{"formula": "FeNiB", "case": "slab cut parallel to the (010) plane, film thickness ca. 8 Å, Miller indices {100} in the underlying tetragonal lattice, Pd substitution at the outermost Fe positions", "xc": "r2SCAN meta-GGA", "density of states within about 0.2 eV of the Fermi level [states/eV per atom]": 0.508, "spin polarisation near the Fermi level [%]": -36.83, "largest spin moment on one atom [μB]": 2.276}